{"compound": "initially clean MgO(100) in which O is replaced by 2 F, 2.8 per square nanometre", "system": "recoil ejection of F from the surface, outward normal impulse on the fluorine atom, bound to the surface via 4 magnesium neighbors and recessed 2.01 Å from the highest atom, 1.41 nm² simulation cell at 0 K", "method": "DFT (r2SCAN)", "mean length of its F-Mg bonds to the surface (before the kick) [Å]": 2.09, "Bader charge of the kicked F (before the kick) [e]": -0.90, "mean Bader charge of the Mg bonded to it (before the kick) [e]": 1.69}